Compound; Space group; Method; net spin moment [Bohr magnetons per atom]
monoclinic MoSr₃O₆; P2₁/c, No. 14; HSE06; 0.0